Computed values

According to HSE06, a (100)-oriented RbKCdO2 surface (I4mm) (8.0 Å film) has a conduction band minimum below the vacuum level of 1.2 eV. According to HSE06, a (110)-oriented Ti2NiAu surface (P4mm) (6.7 Å film) has an electronic density of states near the Fermi level (within about 0.2 eV) of 0.466 states/eV per atom. According to PBEsol, a (010)-oriented Sc5ZrSb6 surface (C2/m) (12.3 Å film) has a calculated electronic band gap of 0.0 eV. According to r²SCAN, Sb substituting for Si in GdMnSi (P4/nmm) (1 in 8) has an electronic density of states near the Fermi level (within about 0.4 eV) of 0.693 states/eV per atom, an electron spin polarization in an energy window around E_F of -34.18 %, a cell spin magnetic moment of 91.49 Bohr magnetons and a highest spin moment of any atom of 7.419 Bohr magnetons. According to r²SCAN+SOC, Y2BiO2 (I4/mmm) has an electronic density of states near the Fermi level (within about 0.4 eV) of 0.126 states/eV per atom. At the PBEsol level, a substitutional Ge impurity at the Al site in Sr2FeAlO6 (P4/mmm) (1 in 4) (remark: doubtful) shows an electronic density of states near the Fermi level (within about 0.4 eV) of 0.265 states/eV per atom, an electron spin polarization in an energy window around E_F of -6.76 % and a cell spin magnetic moment of 13.31 Bohr magnetons. According to HSE06, a neutral missing Nb atom in Nb3Mo5 (Im-3m) (32-atom cell, Nb-rich) (remark: doubtful: it includes the strain energy of another functional's geometry) has a formation enthalpy of 5.4 eV. According to r²SCAN, a neutral Co vacancy in CaCoGa4 (Pmma) (24-atom cell, from the pure elements) has a formation enthalpy of 1.0 eV. According to HSE06, a substitutional I impurity at the Te site in Ga2S2Te (I41md) (1 in 6) (remark: doubtful: it includes the strain energy of another functional's geometry) has a ΔE_sub of 1.5 eV. At the PBEsol level, a neutral missing Si atom (site 14 of 14) in SnGeSi14 (R3m) (48-atom cell, from the pure elements) shows a formation enthalpy of 1.1 eV. According to r²SCAN+rVV10, a neutral missing Se atom (site 1 of 2) in Pb8Se3Te5 (P-4m2) (32-atom cell) has a calculated occupied-unoccupied gap of 0.000 eV. According to HSE12, Nb4Mn4Ni4AlGa3 (P-43m) (remark: doubtful: it includes the strain energy of another functional's geometry) has a mixing energy relative to NbMnNiAl and NbMnNiGa in the F-43m structure of -0.278 meV atom⁻¹. According to PBEsol, FeAs4 (C2/m) (remark: without LO-TO splitting) has a highest-frequency Γ mode without LO–TO splitting of 313 cm-1. At the HSE06 level, a (001)-oriented CdSn4Te5 surface (I4/mmm) (15.5 Å film) (remark: doubtful) shows an electron work function of 4.5 eV. According to r²SCAN+rVV10, BaCuCoF6 (C2) has a calculated widest DOS gap near the Fermi level E_F of 1.259 eV and a calculated occupied-unoccupied gap of 0.559 eV. At the rev-vdW-DF2 level, a neutral Al antisite on the Hf site in Hf2RuAl3 (R-3m) (24-atom cell) shows an electronic density of states near the Fermi level (within about 0.4 eV) of 0.728 states/eV per atom. At the HSE06 level, a substitutional Mo impurity at the W site in Nb4W2RuCu (R-3m) (1 in 8) shows a ΔE_sub of -0.3 eV. At the r²SCAN+SOC level, a (101)-oriented MoCuAl4 surface (P4/mmm) (13.5 Å film) (remark: doubtful: the cells may differ in a second way, such as a distortion that only some of them made, so their differences needn't come from the stated change) shows an electron work function of 4.2 eV. According to PBEsol, a (11-20)-oriented YInSn surface (P3m1) (11.4 Å film) has an electronic density of states near the Fermi level (within about 0.2 eV) of 0.629 states/eV per atom. According to HSE06, Ti3N (R-3c) (remark: doubtful: it includes the strain energy of another functional's geometry) has a formation enthalpy of -1.1 eV atom⁻¹. According to r²SCAN, a neutral Al vacancy (4-fold site) in Sr2Pt4CuAl3 (P-4m2) (30-atom cell, from the pure elements) has a formation enthalpy of 1.9 eV. According to WC, a neutral Rh self-interstitial in BaRhAl6 (P4/mmm) (32-atom cell, from the pure elements) (remark: doubtful: it includes the strain energy of another functional's geometry) has a formation enthalpy of -1.6 eV. According to MACE-MPA-0 (machine-learned potential), Ta2Ti3NbMo10 (Amm2) has a formation enthalpy of -0.1 eV atom⁻¹. According to PBEsol+SOC, a substitutional Nb impurity at the Zn site in rock-salt zinc oxide (1 in 16) (remark: doubtful: the moment doesn't fit the electron count, so bands are partly filled on this k-mesh) has a cell spin magnetic moment of 2.034 Bohr magnetons, a highest spin moment of any atom of 1.462 Bohr magnetons and a magnitude of the largest atomic orbital magnetic moment of 0.405 Bohr magnetons. According to PBEsol, a substitutional Rh impurity at the Cu site in SrCu2O2 (I41/amd) (1 in 12) (remark: doubtful: it relaxed to a cell whose proportions differ from the given one's by over 8%) has a cell spin magnetic moment of 1.333 Bohr magnetons and a highest spin moment of any atom of 0.583 Bohr magnetons. At the BEEF-vdW level, a (110)-oriented InSn surface (I41/amd) (5.1 Å film) shows an electron work function of 4.3 eV. According to HSE06, a (11-20)-oriented InGa3BP5 surface (R3m) (7.6 Å film) has an E_vac − E_VBM of 5.7 eV. At the r²SCAN+SOC level, a (100)-oriented iridium monoboride surface (Cmcm) (8.1 Å film) shows an electronic density of states near the Fermi level (within about 0.2 eV) of 0.284 states/eV per atom. According to vdW-DF-C09, CoNiSi (Pnma) has a calculated electronic band gap of 0.0 eV. According to HSE06, a substitutional Zn impurity at the Si site (site 3 of 3) in Y2Ir3Si5 (C2/c) (1 in 20) has an electronic density of states near the Fermi level (within about 0.4 eV) of 0.238 states/eV per atom. According to r²SCAN50, CsRbH2Cl4 (I422) has a calculated electronic band gap of 9.4 eV. According to HISS, a neutral missing Pd atom (5-fold site) in Ba2Pd3Ga4Sn (C222) (30-atom cell) has an electronic density of states near the Fermi level (within about 0.4 eV) of 0.400 states/eV per atom.